{"formula": "MoNb3CrN5", "sg": "Imm2", "xc": "DFT-PBEsol", "electronic DOS in a window of about ±0.2 eV centered on the Fermi energy [states/eV per atom]": 0.466, "spin polarisation near the Fermi level [%]": 26.69, "maximum atom-resolved spin moment [μB]": 2.402}
{"formula": "Co3Rh5 intermetallic", "sg": "P4/mmm", "case": "constrained to the Co3Pd5 lattice", "xc": "DFT-HSE06", "net magnetization [μ_B/atom]": 1.5}
{"formula": "Cu2HgGeSe3Te", "sg": "Cm", "case": "uniaxially strained by +1.2% along [010]", "xc": "DFT-HSE06", "remark": "doubtful", "computed lowest direct band-gap energy E_dir [eV]": 0.398}
{"formula": "Sc4Se3Te3", "sg": "R-3m", "case": "-0.75% biaxial strain parallel to (0001)", "xc": "HSE06+D3", "mean atomic volume [Å^3/atom]": 27}
{"formula": "OsHBr2Cl4", "sg": "C2/m", "case": "-3% biaxial strain in the (100) plane, other dimensions held", "xc": "DFT (LDA)", "maximum atom-resolved spin moment [μB]": 1.608}
{"formula": "BaIrGa2", "sg": "Cmcm", "xc": "DFT-PBEsol", "ΔHf [eV per atom]": -0.5}
{"formula": "Cu2Ga4S6IBr", "sg": "P1", "xc": "TASK", "computed E_gap [eV]": 1.8}
{"formula": "HgIn4As4S", "sg": "R3m", "xc": "SOGGA", "mean atomic volume [Å^3/atom]": 27}
{"formula": "sodium calcium lutetium hydride (NaCaLuH6)", "sg": "P-6", "case": "+0.8% biaxial strain parallel to (11-20)", "xc": "DFT-HSE06", "out-of-plane strain ε⊥ for the (11-20) orientation [%]": -0.417}
{"formula": "magnesium iron boride (MgFe2B2)", "sg": "I4/mmm", "xc": "MACE-MPA-0 (machine-learned potential)", "remark": "not the ground state", "mean atomic volume [Å^3/atom]": 10}
{"formula": "RhCu5 intermetallic", "sg": "P-3m1", "xc": "WC", "electronic DOS in a window of about ±0.2 eV centered on the Fermi energy [states/eV per atom]": 0.544}
{"formula": "Nb2Pt2Se5Te3", "sg": "Pm", "xc": "rev-vdW-DF2", "theoretical density [g/cc]": 8.095, "mean NN distance [angstrom]": 2.592, "lattice parameter along the a axis [angstrom]": 6.113, "unit cell dimension b [angstrom]": 3.670, "c lattice constant [angstrom]": 12.59, "lattice angle β of the conventional cell [°]": 100.6}
{"formula": "HgSnBi", "sg": "I4mm", "case": "on the lattice of InSnBi", "xc": "DFT-HSE06", "electronic DOS in a window of about ±0.2 eV centered on the Fermi energy [states/eV per atom]": 0.450, "Fermi-surface average of vF [10⁵ m/s]": 11.67}
{"formula": "wolframite-type FeWO4", "case": "+2.25% biaxial strain parallel to (001)", "xc": "optB88-vdW", "net magnetization [μ_B/atom]": 0.7}
{"formula": "Pb4SnSTe4", "sg": "I4/mmm", "case": "-1.6% uniaxial strain along [001]", "xc": "DFT-PBEsol", "mean atomic volume [Å^3/atom]": 31}
{"formula": "NbMoAl6", "sg": "P4/mmm", "xc": "LDA+SOC", "electronic DOS in a window of about ±0.2 eV centered on the Fermi energy [states/eV per atom]": 0.508}